{"compound": "NdNi2As2", "space_group": "P4/nmm", "method": "DFT (r2SCAN)", "mean atoms-in-molecules (AIM) charge on Nd [e]": 1.61, "mean atoms-in-molecules (AIM) charge on Ni [e]": -0.16, "mean atoms-in-molecules (AIM) charge on As [e]": -0.64}
{"compound": "Zr6AsS2", "space_group": "No. 58", "method": "DFT (r2SCAN)", "mean atoms-in-molecules (AIM) charge on Zr [e]": 0.86, "mean atoms-in-molecules (AIM) charge on As [e]": -1.88, "mean atoms-in-molecules (AIM) charge on S [e]": -1.64}
{"compound": "TaAu4Zn5", "space_group": "No. 123", "method": "DFT (r2SCAN)", "mean atoms-in-molecules (AIM) charge on Ta [e]": 0.55, "mean atoms-in-molecules (AIM) charge on Au [e]": -0.59, "mean atoms-in-molecules (AIM) charge on Zn [e]": 0.36}
{"compound": "Ca4PdZn", "space_group": "P4/mmm", "method": "DFT (r2SCAN)", "mean atoms-in-molecules (AIM) charge on Ca [e]": 1.16, "mean atoms-in-molecules (AIM) charge on Pd [e]": -2.09, "mean atoms-in-molecules (AIM) charge on Zn [e]": -2.54}
{"compound": "C2H8N2", "space_group": "P21/c", "method": "r²SCAN+rVV10", "mean atoms-in-molecules (AIM) charge on C [e]": 0.36, "mean atoms-in-molecules (AIM) charge on H [e]": 0.20, "mean atoms-in-molecules (AIM) charge on N [e]": -1.15}
{"compound": "ZnInON", "space_group": "No. 26", "method": "DFT (r2SCAN)", "mean atoms-in-molecules (AIM) charge on Zn [e]": 1.16, "mean atoms-in-molecules (AIM) charge on In [e]": 1.65, "mean atoms-in-molecules (AIM) charge on O [e]": -1.29, "mean atoms-in-molecules (AIM) charge on N [e]": -1.53}
{"compound": "YbSnF6", "space_group": "No. 148", "method": "DFT (r2SCAN)", "mean atoms-in-molecules (AIM) charge on Yb [e]": 1.96, "mean atoms-in-molecules (AIM) charge on Sn [e]": 2.71, "mean atoms-in-molecules (AIM) charge on F [e]": -0.78}
{"compound": "Sc4Ir3Pt", "space_group": "No. 166", "method": "DFT (r2SCAN)", "mean atoms-in-molecules (AIM) charge on Sc [e]": 1.65, "mean atoms-in-molecules (AIM) charge on Ir [e]": -1.67, "mean atoms-in-molecules (AIM) charge on Pt [e]": -1.58}
{"compound": "Ni3PS", "space_group": "P21/m", "method": "DFT (r2SCAN)", "mean atoms-in-molecules (AIM) charge on Ni [e]": 0.32, "mean atoms-in-molecules (AIM) charge on P [e]": -0.33, "mean atoms-in-molecules (AIM) charge on S [e]": -0.65}
{"compound": "La2CoGa7", "space_group": "No. 115", "method": "DFT (r2SCAN)", "mean atoms-in-molecules (AIM) charge on La [e]": 1.45, "mean atoms-in-molecules (AIM) charge on Co [e]": -0.29, "mean atoms-in-molecules (AIM) charge on Ga [e]": -0.37}
{"compound": "FeCu4Zn5", "space_group": "P4/mmm", "method": "DFT (r2SCAN)", "mean atoms-in-molecules (AIM) charge on Fe [e]": 0.13, "mean atoms-in-molecules (AIM) charge on Cu [e]": -0.16, "mean atoms-in-molecules (AIM) charge on Zn [e]": 0.10}
{"compound": "Zr2CoGa3", "space_group": "No. 8", "method": "DFT (r2SCAN)", "mean atoms-in-molecules (AIM) charge on Zr [e]": 1.43, "mean atoms-in-molecules (AIM) charge on Co [e]": -0.81, "mean atoms-in-molecules (AIM) charge on Ga [e]": -0.68}
{"compound": "alpha-MnTe", "space_group": "No. 194", "method": "DFT (r2SCAN)", "mean atoms-in-molecules (AIM) charge on Mn [e]": 1.01, "mean atoms-in-molecules (AIM) charge on Te [e]": -1.01}
{"compound": "BaCu2Al9", "space_group": "No. 141", "method": "DFT (r2SCAN)", "mean atoms-in-molecules (AIM) charge on Ba [e]": 1.07, "mean atoms-in-molecules (AIM) charge on Cu [e]": -1.55, "mean atoms-in-molecules (AIM) charge on Al [e]": 0.22}
{"compound": "Cs2RbOCl", "space_group": "No. 63", "method": "r²SCAN+rVV10", "mean atoms-in-molecules (AIM) charge on Cs [e]": 0.77, "mean atoms-in-molecules (AIM) charge on Rb [e]": 0.80, "mean atoms-in-molecules (AIM) charge on O [e]": -1.48, "mean atoms-in-molecules (AIM) charge on Cl [e]": -0.85}
{"compound": "Zr2TaIn", "space_group": "No. 123", "method": "DFT (r2SCAN)", "mean atoms-in-molecules (AIM) charge on Zr [e]": 0.95, "mean atoms-in-molecules (AIM) charge on Ta [e]": -0.91, "mean atoms-in-molecules (AIM) charge on In [e]": -1.00}
{"compound": "alpha-YbAlB4", "method": "DFT (r2SCAN)", "mean atoms-in-molecules (AIM) charge on Yb [e]": 1.48, "mean atoms-in-molecules (AIM) charge on Al [e]": 2.24, "mean atoms-in-molecules (AIM) charge on B [e]": -0.93}
{"compound": "Sc4RuIr2", "space_group": "R-3m", "method": "DFT (r2SCAN)", "mean atoms-in-molecules (AIM) charge on Sc [e]": 1.52, "mean atoms-in-molecules (AIM) charge on Ru [e]": -1.25, "mean atoms-in-molecules (AIM) charge on Ir [e]": -2.42}
{"compound": "Ca2Ni2GaC", "space_group": "Immm", "method": "DFT (r2SCAN)", "mean atoms-in-molecules (AIM) charge on Ca [e]": 1.40, "mean atoms-in-molecules (AIM) charge on Ni [e]": -0.55, "mean atoms-in-molecules (AIM) charge on Ga [e]": -0.32, "mean atoms-in-molecules (AIM) charge on C [e]": -1.38}
{"compound": "Sc2GaB2", "space_group": "No. 65", "method": "DFT (r2SCAN)", "mean atoms-in-molecules (AIM) charge on Sc [e]": 1.51, "mean atoms-in-molecules (AIM) charge on Ga [e]": -0.91, "mean atoms-in-molecules (AIM) charge on B [e]": -1.05}
{"compound": "Au8InGe2", "space_group": "No. 12", "method": "DFT (r2SCAN)", "mean atoms-in-molecules (AIM) charge on Au [e]": -0.23, "mean atoms-in-molecules (AIM) charge on In [e]": 0.92, "mean atoms-in-molecules (AIM) charge on Ge [e]": 0.44}
{"compound": "Ti3NbC2P2", "space_group": "No. 156", "method": "DFT (r2SCAN)", "mean atoms-in-molecules (AIM) charge on Ti [e]": 1.64, "mean atoms-in-molecules (AIM) charge on Nb [e]": 1.57, "mean atoms-in-molecules (AIM) charge on C [e]": -1.93, "mean atoms-in-molecules (AIM) charge on P [e]": -1.32}
{"compound": "BaMgIn2Ga", "space_group": "No. 119", "method": "DFT (r2SCAN)", "mean atoms-in-molecules (AIM) charge on Ba [e]": 1.22, "mean atoms-in-molecules (AIM) charge on Mg [e]": 1.37, "mean atoms-in-molecules (AIM) charge on In [e]": -1.05, "mean atoms-in-molecules (AIM) charge on Ga [e]": -0.49}
{"compound": "Rb2Li2TiS4", "space_group": "No. 132", "method": "r²SCAN+rVV10", "mean atoms-in-molecules (AIM) charge on Rb [e]": 0.83, "mean atoms-in-molecules (AIM) charge on Li [e]": 0.88, "mean atoms-in-molecules (AIM) charge on Ti [e]": 1.75, "mean atoms-in-molecules (AIM) charge on S [e]": -1.29}